DFT results

[B2GP-PLYP-D3(BJ)//ωB97X-D3(BJ)] the gas-phase dissociation W(NtBu)(NMe2) → W(NtBu) + NMe2 (remark: not checked against measurements; a ground state's spin is unsure; spin-contaminated): D_0 = 3.51 eV
[HSE06] polar o-phase of HfO2 (space group Pca2_1) doped with Mo at 12.5% of cation sites and charge-balanced by vacancies on 6.25% of cation sites, cell and ions relaxed to zero stress, single Hf26Mo4O64 SQS cell, single-domain state, 1 along the long axis, 3 along P measured from the fluorite phase (remark: not checked against measurements; uncertain, as one strain is very soft; functionals disagree widely): d33 piezoelectric coefficient = -1.0 pm/V
[B2GP-PLYP-D3(BJ)//ωB97X-D3(BJ)] loss of F⁻ from SiF4(NH3) on gas-phase electron attachment to leave neutral SiF3(NH3) (remark: not checked against measurements): 0 K thermochemical threshold energy = 3.46 eV
[PBEsol] P substituting for Al at the (211) twin boundary in θ-CuAl2, area per solute atom of 0.74 nm² (remark: not checked against measurements; the solute relaxes over 1 Å off that site): solute binding energy at the most stable site relative to a substitutional site in bulk CuAl2, negative if bound = -0.30 eV
[r²SCAN-D4//ωB97X-D3(BJ)] gaseous CuCp(NH3), name: ammine(cyclopentadienyl)copper (remark: not checked against measurements; more diffuse functions might bind the anion more): electron affinity (adiabatic) = 0.25 eV, anion vertical detachment energy = 0.26 eV
[transition-state theory on r²SCAN+rVV10] AlN(0001), with NH2 on three in four of the top Al atoms and NH3 on the rest, carrying the product of Ru(tmm)(CO)3 → Ru(tmm)(CO)2* + CO, H2 adsorbed, 10 Pa gas pressure, 1.00 nm² cell (remark: not checked against measurements; the polar slab has an unscreened field; the precursor's own reaction is doubtful): log10 of the fractional coverage of physisorbed or chemisorbed intact molecules in equilibrium with the gas at 250 °C, not counting reactions = -7.2
[rev-vdW-DF2] a-SiO2 surface at a coverage of 4.1 OH/nm², band of the rock of CH3 bonded to C (mixed with the C-C stretch of CH3 bonded to C; the higher in wavenumber of 2 such; 2 modes per cell) at the reacting site after the step O-H* + O-Hf(NEtMe)3* → (O)2Hf(NEtMe)2* + HNEtMe (earlier: Hf(NEtMe)4 binds at O-H and loses NEtMe as HNEtMe), 1.5 nm² per periodic cell (remark: not checked against measurements; one small patch, and a learned potential made the glass; the product may have lower forms): per-cell infrared absorption intensity for light polarized normal to the surface = 4.2 km/mol
[B2GP-PLYP-D3(BJ)//ωB97X-D3(BJ)] SiCl2(NH2) + Cl⁺ + 2e⁻ channel in the electron ionization of gas-phase SiCl3(NH2) (remark: not checked against measurements): 0 K thermochemical threshold energy = 17.57 eV
[r²SCAN-D4//ωB97X-D3(BJ)] gas-phase ion-pair formation e⁻ + GaMe2(SiH3) → GaMe2⁺ + SiH3⁻ + e⁻ (remark: not checked against measurements): 0 K thermochemical threshold energy = 7.51 eV
[ωB97X-D3(BJ)] gas-phase ligand exchange Pt(MeCp)(CH3)3 + BH3 → PtH(MeCp)(CH3)2 + BH2CH3: length of the reacting Pt–C bond in the first reactant = 2.05 Å, BO_Mayer(Pt–C) of the reacting bond in reactant 1 = 0.95, Pt partial charge in the first reactant (Hirshfeld scheme) = 0.49 e, d(B–H) of the reacting bond in the second reactant = 1.20 Å, Mayer bond order (MBO) of the reactive B–H bond in the second reactant = 0.98, Hirshfeld (stockholder) charge of boron in the second reactant = 0.18 e
[r2SCAN] H interstitial in amorphous InGaZnO4 (cooling rate 270 K/ps), electron chemical potential at the CBM, ½H2 as the reservoir (remark: a learned potential made the glass; the activation energy is too high, to judge by measurements): SD over samples of E_f,min + Em,LR, q = +1 = 0.12 eV
[B2GP-PLYP-D3(BJ)//ωB97X-D3(BJ)] gas-phase electron-impact dissociative ionization e + W(O)H → WH⁺ + O + 2e (remark: not checked against measurements): 0 K thermochemical threshold energy = 15.27 eV
[HSE06] amorphous-phase Ga2O3, O vacancy holding one H (charge 0; as H on metal; the missing O was bonded to 3 Ga; nearest metals Ga at 1.7 Å, Ga at 1.9 Å, Ga at 2.5 Å, Ga at 3.3 Å and Ga at 3.3 Å) (remark: not checked against measurements; a learned potential made the glass): energy above the average of the two neighbouring charge states (positive values indicate a form that is never stable) = 0.65 eV
[ωB97M-V//ωB97X-D3(BJ)] dissociative attachment process e + CoCl2(PH3) → Cl + CoCl(PH3)⁻ in the gas phase (remark: not checked against measurements): 0 K thermochemical threshold energy = 2.77 eV
[r²SCAN+rVV10] initially pristine wurtzite-phase ZnO (10-10), with 6.0 O per nm² replaced by S, reaction O(surface) + H2S(g) → S(surface) + H2O(g), 1.34 nm² slab cell (remark: not checked against measurements): integral reaction energy at this coverage, averaged from zero coverage = -0.96 eV, interval-averaged reaction energy (coverage from 4.5/nm² to the current coverage) = -0.69 eV
[ωB97M-V//ωB97X-D3(BJ)] loss of F⁻ from ZrF(OH)3 on gas-phase electron attachment to leave neutral Zr(OH)3 (remark: not checked against measurements): 0 K thermochemical threshold energy = 3.36 eV
[HSE06 (partly with r²SCAN force constants) + T-matrix and Boltzmann transport] corundum (alumina), substitutional antimony impurity at the aluminum site, orientationally averaged, 1×10²⁰ cm⁻³ defects in the -2 charge state, Sb displaced from the lattice site on relaxation, without phonon–carrier scattering (remark: the same calculation in r2SCAN missed its lab check on dopants that give free carriers; the defect's scattering is probably a little low; may not be converged in the phonon mesh; the change in the bonds probably reaches beyond the atoms calculated): lattice thermal conductivity (T = 300 K, boundary mean free path Λb = 20 nm) = 9.10 W m⁻¹ K⁻¹, lattice thermal conductivity (T = 300 K, boundary mean free path Λb = 100 nm) = 13.1 W m⁻¹ K⁻¹, lattice thermal conductivity (T = 300 K, boundary mean free path Λb = 1000 nm) = 18.3 W m⁻¹ K⁻¹
[transition-state theory on optB88-vdW//r²SCAN+rVV10] amorphous Si3N4 film surface with NH2 and NH site densities of 4.3 and 4.3 nm⁻², respectively, dicarbonyl(methylcyclopentadienyl)(nitrosyl)molybdenum adsorbed on a full inhibitor layer of acetic acid (bound by AcOH + NH2* → C2H3O2* + NH3; 4.3 per nm²), in-plane cell area 1.16 nm² (remark: not checked against measurements; one patch of a glass that a learned potential made; the slab has a lower form; with estimated vibrations): activation energy for molecular desorption from the Arrhenius equation at 250 °C = 0.96 eV, log10 of the rate constant for non-dissociative desorption in s⁻¹ at 150 °C = 6.4, log10 of the rate constant for non-dissociative desorption in s⁻¹ at 250 °C = 8.6, log10 of the rate constant for non-dissociative desorption in s⁻¹ at 350 °C = 10.1
[r2SCAN] GaN (wurtzite), Sc content 50% of all cation sites, adjacent basal planes filled in turn by Sc, stress-free Ga24Sc24N48 supercell, coherent polarization reversal via the layered hexagonal structure (remark: not checked against measurements): polarization reversal barrier = 111.7 meV per formula unit, energy difference between the reversed and initial states at fixed dopant positions = 0.0 meV per formula unit
[ωB97M-V//ωB97X-D3(BJ)] gaseous ZrCl2⁻, anion of: zirconium dichloride: lowest-energy spin multiplicity = 2
[B2GP-PLYP-D3(BJ)//ωB97X-D3(BJ)] loss of H⁻ from Si(O)HBr on gas-phase electron attachment to leave neutral SiOBr (remark: not checked against measurements): 0 K thermochemical threshold energy = 2.88 eV
[HSE06 (relaxed in HSE06)] an interstitial O2 molecule in amorphous In-Ga-Zn oxide (In:Ga:Zn = 1:3:2), at a site beside a void where it rests at charge 0 as a triplet O2 molecule, with O bonded to no metal, and O bonded to no metal, Fermi level at the conduction band minimum, against O2 gas (remark: a learned potential made the glass; not checked against measurements, and a related check on crystals missed; without dispersion; one site in one model): formation energy of the defect in the 0 charge state = 0.83 eV, formation energy of the defect in the -1 charge state = 0.55 eV, formation energy of the defect in the -2 charge state = 0.06 eV
[r²SCAN+rVV10] anatase-phase TiO2 in which 1 Ga and 1 Ta replace Ti atoms in a cell of 8 formula units, most stable configuration found, cell and ions fully relaxed, P-42m symmetry, ideal anatase axes (a ≤ b) (remark: this method missed its lab check): soft-mode frequency (E ∥ a) = 254 1/cm, soft phonon frequency for polarization along b = 254 1/cm, soft-mode frequency (E ∥ c) = 326 1/cm, fractional soft-mode contribution to ε_ion along a = 0.60, ratio of the soft-mode dielectric strength to the ionic permittivity along b = 0.60, relative weight of the soft mode in the phonon part of the permittivity (E ∥ c) = 0.55
[LAK on r²SCAN geometries] amorphous phase of In-Ga-Zn-O with 3:1:1 cation stoichiometry, Ga atom (bonded to 4 O at 1.84 to 1.89 Å), quenched sample no. 3, free of defects (remark: such values missed their lab check; a learned potential made the glass): NQCC C_Q for Ga-71 = 14.1 MHz